Computed values

tetragonal Rh4Ni (I4/m) (under 10 GPa pressure) was studied in PBEsol, where its volume equals 12.5 Å³ per atom. tetragonal SrCaSi (P42/mmc) was studied in PBEsol, where its bulk modulus equals 34 GPa.